First-principles data

Compound	Space group	Functional	Mixing energy relative to AgCd$_2$GaSe$_4$ and AgCd$_2$InSe$_4$ in the I-42m structure [meV/atom]
Ag$_2$Cd$_4$InGaSe$_8$	Amm2	hybrid DFT (HSE06)	2.950